DFT results

Calculations on a single gas-phase pair of neutral Li and Na atoms (pair energy minus the sum of the isolated-atom energies, lowest state found) with scalar-relativistic ωB97M-V (remark: not checked against measurements) yield a V(r = 0.05 Å) of 6910.2 eV, a V(r = 0.07 Å) of 4445.4 eV, a V(r = 0.1 Å) of 2685.1 eV, a V(r = 0.125 Å) of 1902.5 eV, a V(r = 0.15 Å) of 1403.8 eV and a V(r = 0.2 Å) of 829.9 eV.

Calculations on HCOO(ads) → HCO(ads) + O(ads) on the Mo(321) surface with r2SCAN+rVV10//rev-vdW-DF2 (remark: the same calculation in rev-vdW-DF2 missed its lab check) yield a transition-state energy relative to the adsorbed reactant of 0.39 eV.

With r2SCAN on HSE06 geometries, we obtain for a C_i center in zinc-blende Si0.5Ge0.5 (an ordered alloy, charge +1, spin 1/2, about C2v symmetry, nucleus: C with 2 Si at 1.84 Å and 1 Ge at 1.88 Å, part of the defect and with the most spin) (remark: sensitive to the k-mesh) a local spin population from Voronoi analysis of 0.551 electrons.

Calculations on the aqueous conversion of [Co(OH)2(H2O)4] (octahedral, quartet) to [Co(OH)2(H2O)2] (tetrahedral, quartet) (water gained or lost referenced to the liquid) with ωB97M-V/SMD//B3LYP-D4 with no outer waters (remark: not checked against measurements) yield a standard Gibbs free energy change at 25 °C of -11.2 kJ mol⁻¹.